First-principles data

When Ga substituting for Zn (GaZn) in MgZnSn in Cmc2₁ (1 in 8) is calculated with r2SCAN meta-GGA, the lattice constant a is 4.497 Å, the lattice constant b is 7.776 Å, the lattice constant c is 7.324 Å, the mean distance from the doped site to its 7 nearest neighbours is 2.833 Å and the change in volume per atom is 1.023 %.